Computed values

* SrMg<sub>2</sub>In<sub>6</sub> intermetallic in Immm, (100) slab, slab thickness = 4.4 Å: r2SCAN+SOC (remark: doubtful: it includes the strain energy of another functional's geometry) surface energy σ 0.60 J m-2
* zirconium tantalum niobium nitride ZrTa<sub>2</sub>NbN<sub>4</sub> in P-6m2, (11-20) slab, slab thickness = 4.5 Å: HSE06 hybrid DFT (remark: doubtful: it includes the strain energy of another functional's geometry) surface energy σ 2.65 J m-2